First-principles data

DFT-PBE run on Hg2ZnS2Se in #156, uniaxial [1-100] strain of -3%, laterally clamped finished: lowest zone-centre optic mode frequency (negative when imaginary) = 20.85 1/cm
SevenNet-0 (machine-learned potential) run on In3Ga2AlN6 in #8 finished: lowest zone-centre optic mode frequency (negative when imaginary) = 85.09 1/cm
DFT-PBE run on RbTaO3 in Amm2 finished: lowest zone-centre optic mode frequency (negative when imaginary) = 59.64 1/cm, average ε_∞ = 5.122, long-wavelength refractive index n_∞ averaged over polarisation directions = 2.263
DFT-PBEsol run on Li3PS4 in I-42m finished: lowest zone-centre optic mode frequency (negative when imaginary) = 90.79 1/cm
DFT-r2SCAN run on BaHCl in P63/mmc finished: lowest zone-centre optic mode frequency (negative when imaginary) = 68.22 1/cm
PET-OMAD-S+D3(BJ) (machine-learned potential) run on ordered W0.5Mo0.5S2 in #187, -1% [11-20] uniaxial strain finished: lowest zone-centre optic mode frequency (negative when imaginary) = 36.49 1/cm
WC run on CoCuAl2 in #123 finished: lowest zone-centre optic mode frequency (negative when imaginary) = 156.4 1/cm
PBE+D3(BJ) run on germanium diselenide (GeSe2), 2D form, biaxial in-plane strain ε = +3.2% finished: lowest zone-centre optic mode frequency (negative when imaginary) = 89.96 1/cm
DFT-PBE run on AlCd2 in #139 finished: lowest zone-centre optic mode frequency (negative when imaginary) = 83.47 1/cm
GFN1-xTB (tight binding) run on Al4P3N in #215 finished: lowest zone-centre optic mode frequency (negative when imaginary) = 122.2 1/cm
PET-OMat-S (machine-learned potential) run on ZrTi2PdSi4 in #47 finished: lowest zone-centre optic mode frequency (negative when imaginary) = -117.1 1/cm
optB86b-vdW run on Sn3SiC4 in P-43m finished: lowest zone-centre optic mode frequency (negative when imaginary) = 136.5 1/cm
SevenNet-l3i5 (machine-learned potential) run on LaYLu2O6 in #6 finished: lowest zone-centre optic mode frequency (negative when imaginary) = 72.17 1/cm
MACE-MPA-0 (machine-learned potential) run on Zr3Nb2O10 in C2/m finished: lowest zone-centre optic mode frequency (negative when imaginary) = 67.53 1/cm
DFT-PBE run on h-BN-type magnesia, +0.75% [0001] uniaxial strain finished: lowest zone-centre optic mode frequency (negative when imaginary) = 285.5 1/cm, average ε_∞ = 2.983 [lab value: unstrained MgO (Fm-3m): electronic permittivity = 3.01]
AM05 run on copper(II) oxide (CuO) in #131, -1% [110] uniaxial strain finished: lowest zone-centre optic mode frequency (negative when imaginary) = 163.6 1/cm
PET-OMat-S+D3(BJ) (machine-learned potential) run on wurtzite indium(III) antimonide finished: lowest zone-centre optic mode frequency (negative when imaginary) = 19.64 1/cm
PET-MAD-S 1.6 (machine-learned potential) run on TiCu in #166 finished: lowest zone-centre optic mode frequency (negative when imaginary) = 101.2 1/cm
PET-OMAD-S (machine-learned potential) run on Cs2CuScBr6 in #123 finished: lowest zone-centre optic mode frequency (negative when imaginary) = -26.23 1/cm
DFT-r2SCAN run on L10 PdZn in P4/mmm finished: lowest zone-centre optic mode frequency (negative when imaginary) = 174.1 1/cm
PET-MAD-S 1.6 (machine-learned potential) run on SnZnSeTe in #123 finished: lowest zone-centre optic mode frequency (negative when imaginary) = -102.6 1/cm
PET-OMat-S (machine-learned potential) run on Ba2HgTeO6 in #225 finished: lowest zone-centre optic mode frequency (negative when imaginary) = -118.2 1/cm
DFT-PBEsol run on ordered Sn0.25Si0.75 in #115 finished: lowest zone-centre optic mode frequency (negative when imaginary) = 91.73 1/cm
DFT-r2SCAN run on ScTlSe2 in #166, -1.2% [0001] uniaxial strain finished: lowest zone-centre optic mode frequency (negative when imaginary) = 47.43 1/cm
PET-OMat-S (machine-learned potential) run on Ga3Al3P4As2 in Pmm2 finished: lowest zone-centre optic mode frequency (negative when imaginary) = 60.26 1/cm
DFT-PBEsol run on InGaPSb in #25, +1% isotropic strain within the (001) plane finished: lowest zone-centre optic mode frequency (negative when imaginary) = 51.81 1/cm
rVV10 run on vanadium(III) oxide chloride (VOCl) in #59, +2.25% isotropic strain within the (001) plane finished: lowest zone-centre optic mode frequency (negative when imaginary) = 106.5 1/cm
PET-MAD-S 1.6 (machine-learned potential) run on In2GaSb3 in Imm2 finished: lowest zone-centre optic mode frequency (negative when imaginary) = 47.84 1/cm
MACE-MPA-0 (machine-learned potential) run on AuCu3Sn4 in P2/m finished: lowest zone-centre optic mode frequency (negative when imaginary) = 30.40 1/cm
r²SCAN+rVV10 run on MoSnS4 in #10 finished: lowest zone-centre optic mode frequency (negative when imaginary) = -75.96 1/cm
PET-MAD-S 1.6 (machine-learned potential) run on LuZn3PAs2 in #187 finished: lowest zone-centre optic mode frequency (negative when imaginary) = 26.58 1/cm
Stillinger-Weber (force field) run on Zn6Se5Te in R3 finished: lowest zone-centre optic mode frequency (negative when imaginary) = 79.64 1/cm